Simulation summary

Compound	Space group	Theory	Result
Pt3MgY2Si4	P-4m2, tetragonal	r²SCAN	DOS(E_F) (with SOC) 0.27 per eV per atom; cohesive energy per atom with spin-orbit coupling (SOC) 5.42 eV per atom
Bi4Sr10O3	I4/mmm, tetragonal	r2SCAN+rVV10	DOS(E_F) (with SOC) 0.38 per eV per atom
SnInMgCa	Pmmm, orthorhombic	r²SCAN	DOS(E_F) (with SOC) 0.33 per eV per atom
Pt2ZrAl	Pnma	r²SCAN	DOS(E_F) (with SOC) 0.30 per eV per atom; cohesive energy per atom with spin-orbit coupling (SOC) 5.99 eV per atom